Simulation summary

threefold-coordinated Si atom with one dangling bond and three O neighbours, near the interface between SiO2 and Si(110), 4.3 Å into the amorphous SiO2 from interface 2, total charge 0, reaction: Si• + H2O → Si-OH + H; RPBE (remark: one path at one site in one model; an end point may not be fully relaxed; not checked against measurements); IS energy referenced to the separated reactants, neutral dangling bond and gas-phase H2O: 0.58 eV
reaction TiCpCl3(g) + 3/2 Si2H6(g) → TiSi2(s) + CpH(g) + SiCl2(g) + 7/2 H2(g) + HCl(g); RPBE//rev-vdW-DF2 (remark: this method missed its lab check, putting depositions too far uphill); ZPE-uncorrected reaction energy (electronic energies only): 2.58 eV; Gibbs free energy of reaction at 200 °C and 1 bar partial pressure of each gas: 0.19 eV; Gibbs free energy of reaction at 300 °C and 1 bar partial pressure of each gas: -0.27 eV; Gibbs free energy of reaction at 400 °C and 1 bar partial pressure of each gas: -0.73 eV
a (110) superlattice of perovskite SrZrO3 and BaZrO3, 1 and 1 cation planes in turn, stress-free, space group P42/nmc, pseudocubic axes a ≤ b; DFT-PBEsol (remark: not checked against measurements; functionals disagree on whether it's polar; its symmetry isn't settled); formal-charge ionic polarization: 0.0 μC/cm2
rhombohedral ZnInGaO4 (indium gallium zinc oxide) (R3m), substitutional Ba impurity at the Zn site; DD-RSH-CAM (remark: a further charge may be stable); max. stable charge state q: 1 e
cubic indium oxide, Zn-Hf pair (Zn_In–Hf_In), +1 charge state, spin-1/2, at In sites with 6 and 6 O neighbors at average distances of 2.19 and 2.19 Å respectively, near-C1 symmetry; DD-PBE0 on HSE06 geometries (remark: a lower, rearranged state exists); summed spin population Σρ(Hf): 0.00 electrons; summed spin population Σρ(In): -0.02 electrons; summed spin population Σρ(O): 1.01 electrons; summed spin population Σρ(Zn): 0.01 electrons
CuAu-I ordered In0.5Ga0.5As, H-C pair (H_i–C_As), In and Ga in alternate (001) planes (the real alloy is mostly random), charge 0, Cs symmetry, atom: the defect's H, with 1 C as neighbours; DFT-r2SCAN (remark: the structure may be metastable in r2SCAN); largest wavenumber from the one-atom partial Hessian (rest of the lattice frozen): 2749 cm-1; second-highest vibrational wavenumber from the single-atom partial Hessian (all other atoms frozen): 784 cm-1; ν̃_E (softest axis, all other atoms fixed): 705 cm-1
Mg at the Σ9 symmetric tilt GB in fcc Ir with boundary plane (114) and tilt axis [1-10], on Ir sites, solute coverage 3.19 atoms/nm²; PBEsol with spin–orbit coupling + Landauer transport (remark: the same calculation in r2SCAN missed its lab check on pure metals' clean boundaries; a lower structure may exist; may not be converged); segregation-induced change in GB specific resistance: 0.31 fΩ m²; area-normalized resistance: 0.894 fΩ m²; 1 − T̄ (T̄ = mean electron transmission probability): 63.5 %; conductance per area from the Landauer formula: 0.7105 ×10¹⁵ S/m²
Ru2Al3 (I4/mmm), Be migration by the vacancy mechanism, on Al's site, paired with a vacancy of Al, rich limits set by the pure elements or spontaneous vacancies, ignoring other compounds; PBEsol on r²SCAN geometries (remark: the same calculation in r2SCAN missed its lab check; diffusion in real samples may be far faster); activation energy of diffusion with equilibrium vacancies, Ru-rich: 2.98 eV; activation energy of diffusion with equilibrium vacancies, Al-rich: 4.09 eV
GaN (gallium nitride), W in an interstitial position, charge +2, spin 1, about Cs symmetry, nucleus: W with 4 N at 1.96 to 2.54 Å and 1 Ga at 2.38 Å, part of the defect and with the most spin; PBEsol on HSE06 geometries; net unpaired spin inside the atomic Voronoi polyhedron: 1.321 electrons
β-Si3N4(10-10) with surface group densities of 4.5 nm⁻² for NH2 and 4.5 nm⁻² for NH, etch step (*N)SiF3 + HF(g) + H2O(g) → *NH + H2O(g) + SiF4(g) (HF breaking the last Si-N back bond, with H2O as the proton's relay; once the site has reacted with 2 HF; the site also has a dative bond to *NH2), cell area 1.32 nm²; HSE06-D3(BJ)//r²SCAN+rVV10 with a ωB97M-V cluster correction (remark: not checked against measurements); total adsorption energy of the two co-adsorbed reactants (negative for exothermic adsorption): -1.46 eV; ΣE(isolated products) − ΣE(isolated reactants): -0.31 eV; reaction energy from separated reactants to adsorbed products: -1.86 eV; energy to remove the two co-adsorbed product molecules to the gas phase: 1.55 eV
Al2SiO5 on GaN(0001), N atom (bonded to 3 Ga at 1.85 to 1.86 Å; 0.0 Å from the defect's centre; 1.1 Å into the GaN from the interface at the N face (000-1) of GaN) at an N dangling bond (backed by three Ga) (charge -1; 1.1 Å into the GaN from the interface at the N face (000-1) of GaN) in a stack; DFT-HSE06 (remark: one small model of the interface); ground-state intrinsic atomic orbital (IAO) charge on the nitrogen atom: -0.92 e
reaction SiI4* → SiI3* + I* on Si-terminated ZrSi2(021) (axes c < a < b); RPBE//rev-vdW-DF2 (remark: it probably has a faster way to split); E_a from the adsorbed reactant: 0.16 eV; transition-state energy relative to the gas-phase reactant: 0.21 eV